Calculated properties

1. Si: silicon with 1 P added and 3 Si removed, in charge state +1, structure 4105fe: r2SCAN meta-GGA ΔE vs. initial structure -1.08 eV